| compound | symmetry | theory | net spin moment [μ_B/atom] |
|---|---|---|---|
| Hf2Sn | I4/mcm | r2SCAN | 0.00 |
| cinnabar-type HgSe | - | r2SCAN+rVV10 | 0.00 |
| hexagonal NbSi2 | - | LDA | 0.00 |
| NaLiW4O12 | Amm2 | r2SCAN | 0.00 |